Calculated properties

crystal, space group, case, method, remark, result, experiment
Sc2Ni6Si, -, "film, in (0001) orientation,, ≈11-Å-thick layer with the outermost Ni substituted by Fe, indices in the ordered crystal's lattice basis", PBEsol, -, magnetic moment per atom 0.6 Bohr magnetons per atom, -
TiSi2-type RuAl2, -, -, HSE06, -, cell volume per atom 14 Å³ per atom, -
In4Ga3P6As, Cm, "neutral Ga_In (site 4 of 4), 42 atoms per supercell", HISS, -, computed largest eigenvalue gap in the neighborhood of the Fermi level 1.373 eV; computed occupied-unoccupied gap 1.373 eV, -
ZrSnO4, C2/c, -, HSE06, -, a-axis lattice constant 6.831 angstrom; lattice parameter b 10.58 angstrom; cell parameter along the c axis 5.046 angstrom; theoretical density 6.670 g/cc; nearest-neighbor distance averaged over all atoms 2.021 angstrom; lattice angle β of the conventional cell 131.6 deg, -
RbNiBr3, P63/mmc, -, r²SCAN, not the ground state, a-axis lattice constant 7.375 angstrom; cell parameter along the c axis 6.230 angstrom, "a = 7.268, c = 6.208 Å (2H-BaNiO3 type)"
W3Si5C8, Cm, "Al_Si (site 5 of 5), 1 of 10 replaced", PBEsol, -, substitution energy E_sub 0.4 eV, -
Pd9NiSn2, P4/mmm, "Cd substituting for Pd (site 2 of 4), 11.1% Cd", PBEsol+DMFT, "doubtful: differences from other cells or methods may come from unequal k-meshes, smearings or other settings", maximum PM-phase persistent d-shell moment 0.849 Bohr magnetons, -
TiCu2Al, Fm-3m, "Re substituting for Cu, 1 in 16", vdW-DF3-opt1, -, average DOS within approximately ±0.4 eV of the Fermi level 0.440 states/eV per atom, -
NbMo2ReS8, Imm2, "neutral Nb_i, 24-atom host supercell, chemical potentials taken from the elemental phases", SevenNet-l3i5+D3(BJ) (machine-learned potential), "doubtful: the cells may differ in a second way, such as a distortion that only some of them made, so their differences needn't come from the stated change", E_form -1.6 eV, -
Ga4Al4N7As, Cm, "Zn_Al (site 1 of 4), 1 of 8 replaced", PBEsol, -, average DOS within approximately ±0.4 eV of the Fermi level 0.018 states/eV per atom, -
Ta3NiS6, P6322, "Mn_Ni, 1 of 4 replaced", PBEsol, "doubtful: the run may have ended in a false, metastable or unconverged electronic or spin state", a-axis lattice constant 5.691 angstrom; cell parameter along the c axis 11.65 angstrom; average bond length at the dopant site (6 nearest neighbors) 2.274 angstrom; change in cell volume per atom -0.756 %, -
CdZn5S5Se, Cm, -, PBEsol, -, computed largest eigenvalue gap in the neighborhood of the Fermi level 1.345 eV; computed occupied-unoccupied gap 1.345 eV, -